Computed values

Task: estimate the DFT-PBEsol result for the band of the bend of OH bonded to Hf and Si (one mode per cell) at the reacting site after the step O-H* + HfI4 → O-HfI3* + HI on α-cristobalite SiO2(101) surface with 4.9 single silanol groups per nm² (slab model with a cell area of 1.6 nm²) (remark: not checked against measurements; the product may have lower forms).
Answer: infrared intensity (per cell, field normal to the surface) 110 km/mol